Within r²SCAN, the F interstitial next to an As dopant on a Si site in alpha-quartz SiO<sub>2</sub> (charge 0, atom: O with 1 Si at 1.65 Å and 1 As at 1.73 Å, 1.7 Å from the defect) is found to have a net Bader charge on O in the ground state of -1.34 e and an O Bader charge variation ΔQ with respect to the perfect lattice of 0.28 e.